Calculated properties

Compound; Space group; Case; Theory; Remark; Result
monoclinic O2Zr; P21/c; F–F complex (F(O)–F(O)), charge +1, spin 1/2, on the O site with 3 Zr at a mean 2.09 Å and the O site with 3 Zr at a mean 2.09 Å, about C1 symmetry, nucleus: Zr with 7 O at 2.05 to 2.25 Å, 3.34 Å from the atom with the most spin; PBEsol on HSE06 geometries; "hardly checked against measurements for such a metal; much of the isotropic part may be the PAW potential's error; the isotropic part is numerically unsure by about 3 MHz; the orbital term is left out, and may be large; the isotropic part lacks core polarization"; isotropic ⁹¹Zr hyperfine coupling a -4.94 MHz
P; Cmce; black phosphorus type (Cmce), cell edges a < c < b; r²SCAN+rVV10; -; "lattice constant a 3.300 Å; lattice constant b 10.681 Å; lattice constant c 4.464 Å"
formation of SiH3* and Cl* from SiH3Cl* on the Co/Si-terminated CoSi(100) slab with CO preadsorbed at a surface density of 3.4 nm⁻²; -; surface cell area 1.17 nm²; RPBE//rev-vdW-DF2; the barrier may be too high, as the path starts above the reactants' lowest state; "reverse activation barrier from the separately adsorbed products 0.63 eV; energy of the transition state relative to the gas-phase reactant -0.22 eV"
pristine anatase TiO2(101); -; ordered monolayer of C6H6O (R-OH → RO* + H*, R = phenyl, H* on a surface anion), 3.45 molecules/nm², 2 per cell; optB88-vdW on rev-vdW-DF2 geometries; not checked against measurements; reaction energy per molecule (from the uncoated surface and the gas, negative if favourable) -1.48 eV
SiH2Cl adsorbed on Ru/Si-terminated CsCl-type RuSi(110) precovered with 2.1 tmm per nm²; -; 0.97 nm² cell, tmm: trimethylenemethane; r²SCAN+rVV10//rev-vdW-DF2; the same calculation in rev-vdW-DF2 missed its lab check on clean surfaces; "formation energy (against SiH4(g), HCl(g) and H2(g)) -2.57 eV; change in adsorption energy from the clean surface (positive if weaker) -0.19 eV"
Ti3AlC(001)–amorphous HfO2–Ti3AlC(001) junction; -; "Al atom (bonded to 1 N at 1.84 Å and 7 Ti at 2.79 to 3.17 Å; bonded to the added N; in the electrode's outer plane) at N on O's site (1.6 Å into the amorphous HfO2 from the electrode's outer plane) in a stack"; LAK ΔSCF on r²SCAN geometries; "atoms' shifts narrowly missed their lab check; one small model of the interface; the stack's own moments are left out"; core-level Al 2p binding energy (from the Fermi level, calibrated to one measured line) 72.42 eV
the reaction AlH3(N(CH3)3)* → AlH2(N(CH3)3)* + H* on Al-terminated Al3Ti(110) precovered with 15.0 F per nm²; -; 1.4 nm² cell; harmonic transition-state theory on rev-vdW-DF2; "this method missed its lab check on clean surfaces' barriers; the layer has a lower arrangement that the search missed; the barrier may be far too high, as the path may not begin at the reactant's lowest pose; the surface itself rearranges; counts from the reactant's rearranged layer; the top may be too high, as its layer is in a higher form than the reactant's; may include a further rebuilding of the surface; any barrier to entering the layer is left out; may be too fast, as any rise to the separated fragments isn't counted"; log10 of the reaction probability per collision from the gas (300 °C, if the layer doesn't block it) -7.2
diamond (Fd-3m) with 0.781% of the C atoms replaced by B (1.4×10²¹ cm⁻³); -; neutral dopants in a periodic supercell, undoped r2SCAN lattice parameters, without SOC; HSE06 on r²SCAN geometries; not checked against measurements; dopant scattering potential for holes (rms matrix element times cell volume, between states 0.76 Å⁻¹ apart and 0.51 eV from the band edge) 22 eV Å³
thermal ALD of RuAl on Al/Ru-terminated RuAl(110) from Ru(acac)3, then AlH3(N(CH3)3); -; doses: 10 Pa for 2 s then 100 Pa for 10 s, with 5 s purges, acac: acetylacetonate; a mean-field microkinetic model on optB88-vdW//rev-vdW-DF2 (worse than guessing on published processes); "this model missed its lab check; the precursor already loosens a ligand as it lands; the model has no sink for the precursor's carbon, so any that stays limits growth; the cycles deposit an excess of the co-reactant's metal, off the film's composition, with solid C favoured; the co-reactant alone keeps depositing its own metal"; "net Al growth per cycle (300 °C) 1.2e+07 atoms/nm²; net Ru growth per cycle (300 °C) 0.62 atoms/nm²; net Al growth per cycle (400 °C) 1.1e+07 atoms/nm²; net Ru growth per cycle (400 °C) 1.8 atoms/nm²"
bare Ag(111); -; adsorbed product of the step MoCl5 → MoCl4* + Cl*, coverage 0.87 per nm²; r²SCAN on r²SCAN+rVV10 geometries; "may be in another magnetic state; the product may have lower forms"; work function with the adsorbate 5.18 eV
dissociation of adsorbed Rh(CH2CHCH2)3 into adsorbed Rh(CH2CHCH2)2(CH2CHCH) and H on CH2CHCH2-precovered Rh(211) (2.2 CH2CHCH2 per nm²); -; surface cell area 1.78 nm²; harmonic transition-state theory on rev-vdW-DF2; "this method missed its lab check on clean surfaces' barriers; may be too fast, as any rise to the separated fragments isn't counted"; "log10 of the forward rate constant in s⁻¹ (200 °C) 10.8; log10 of the forward rate constant in s⁻¹ (300 °C) 11.2; log10 of the forward rate constant in s⁻¹ (400 °C) 11.5; log10 of the reaction probability per collision from the gas (300 °C, if the layer doesn't block it) 0.0"
low-cristobalite SiO2(101) carrying 4.9 single (Q³) SiOH groups per 100 Å²; -; "reaction Ge-O-H* + GaMe3 → Ge-O-GaMe2* + CH4 (next cycle's ligand exchange; following O-H* + GeCl4 → O-GeCl3* + HCl and then O-GeCl3* + H2O → O-GeCl2(OH)* + HCl and then O-GeCl2(OH)* + H2O → O-GeCl(OH)2* + HCl and then O-GeCl(OH)2* + H2O → O-Ge(OH)3* + HCl; the grafted Ge is bonded to one O of the surface), 1.63 nm² supercell"; HSE06-D3(BJ)//r²SCAN+rVV10 with a CCSD(T) cluster correction; r2SCAN+rVV10 missed its lab check on barriers; "activation barrier (from the adsorbed state) 0.92 eV; transition-state energy (relative to the separated reactants) 0.04 eV; reverse barrier (from the adsorbed products) 1.69 eV; overall barrier (largest rise from any state to a later one, desorption included) 0.92 eV"